First-principles data

With HSE06//r²SCAN+rVV10, we obtain for the reaction NH2(surface) + HCl(g) → Cl(surface) + NH3(g) on rearranged form of α-cristobalite SiO2(101) with NH2, after replacing 0.6 NH2 per nm² by Cl (1.63 nm² surface cell) (remark: not checked against measurements; the surface is metastable, as it has a lower form) an integral reaction energy at this coverage, averaged from zero coverage of -0.26 eV.
Calculations on the reaction 1/2 Br2(g) → Br(surface) on bare Cu(111) following bromine adsorption, 6.1 × 10¹⁴ cm⁻² Br added (0.66 nm² surface cell) with r²SCAN+rVV10 (remark: this method missed its lab check) yield an integral reaction energy at this coverage, averaged from zero coverage of -2.23 eV and an avg. reaction energy, initial coverage 4.6 nm⁻², final coverage as stated of -2.26 eV.
Calculations on the reaction O(surface) + F2(g) → 2 F(surface) + 1/2 O2(g) on TiO2(110) (rutile, initially clean) following 1:2 O-to-F exchange of 7.8 O/nm² (1.15 nm² surface cell) with RPBE//r²SCAN+rVV10 (remark: not checked against measurements; a rebuilt layer, which a real surface needn't reach; sensitive to the slab's thickness) yield an integral reaction energy at this coverage, averaged from zero coverage of -4.07 eV.
Calculations on the reaction O(surface) + Cl2(g) → 2 Cl(surface) + 1/2 O2(g) on (-111) surface of monoclinic ZrO2, bare at first, after ligand exchange of 6.8 O per nm² at a ratio of 2 Cl per O (1.33 nm² surface cell) with RPBE//r²SCAN+rVV10 (remark: not checked against measurements; a rebuilt layer, which a real surface needn't reach) yield an integral reaction energy at this coverage, averaged from zero coverage of 0.24 eV.
Calculations on the reaction O(surface) + 2 HCl(g) → 2 Cl(surface) + H2O(g) on initially pristine wurtzite-phase ZnO (10-10) after 1 O → 2 Cl exchange at 0.7 O per nm² (1.34 nm² surface cell) with RPBE//r²SCAN+rVV10 (remark: not checked against measurements) yield an integral reaction energy at this coverage, averaged from zero coverage of -1.85 eV.
Calculations on the reaction S(g) → S(surface) on bare Ni(111) following sulfur adsorption, 6.4 × 10¹⁴ cm⁻² S added (0.62 nm² surface cell) with rev-vdW-DF2//r²SCAN+rVV10 (remark: r2SCAN+rVV10 missed its lab check; its electronic state is in doubt) yield an integral reaction energy at this coverage, averaged from zero coverage of -5.12 eV.
Calculations on the reaction I(g) → I(surface) on initially bare Al(111), after adsorbing 3.6 I per nm² (0.83 nm² cell) with RPBE//r²SCAN+rVV10 (remark: r2SCAN+rVV10 missed its lab check) yield an integral reaction energy at this coverage, averaged from zero coverage of -2.01 eV.
Calculations on the reaction HI(g) → I(surface) + 1/2 H2(g) on bare Ag(111) following iodine adsorption, 3.5 × 10¹⁴ cm⁻² I added (0.86 nm² surface cell) with RPBE//r²SCAN+rVV10 (remark: r2SCAN+rVV10 missed its lab check) yield an integral reaction energy at this coverage, averaged from zero coverage of -0.98 eV.
Calculations on the reaction HF(g) → HF(surface, split or whole) on surface-fluorinated α-Al2O3(0001) having 15.3 bridge-bonded F/nm² and then taking up 0.7 HF/nm² (1.37 nm² surface cell) with HSE06//r²SCAN+rVV10 (remark: not checked against measurements) yield an integral reaction energy at this coverage, averaged from zero coverage of -0.05 eV.
With rev-vdW-DF2//r²SCAN+rVV10, we obtain for the reaction F(g) → F(surface) on clean NiAl(110) surface after uptake of 8.7 F atoms/nm² (0.92 nm² surface cell) (remark: r2SCAN+rVV10 missed its lab check; a rebuilt layer, which a real surface needn't reach) an integral reaction energy at this coverage, averaged from zero coverage of -5.36 eV.
With HSE06//r²SCAN+rVV10, we obtain for the reaction H(surface) + HCl(g) → Cl(surface) + H2(g) on Si(100)-(2×1), with one H on each dimer atom, after replacing 1.7 H per nm² by Cl (1.18 nm² cell) (remark: r2SCAN+rVV10 missed its lab check on metals) an integral reaction energy at this coverage, averaged from zero coverage of -0.65 eV and an avg. reaction energy, initial coverage 0.8 nm⁻², final coverage as stated of -0.65 eV.
Calculations on the reaction 1/2 I2(g) → I(surface) on initially bare Ir(111), after adsorbing 11.8 I per nm² (0.76 nm² cell) with rev-vdW-DF2//r²SCAN+rVV10 (remark: r2SCAN+rVV10 missed its lab check; a rebuilt layer, which a real surface needn't reach) yield an integral reaction energy at this coverage, averaged from zero coverage of -0.92 eV and an avg. reaction energy, initial coverage 7.9 nm⁻², final coverage as stated of -0.16 eV.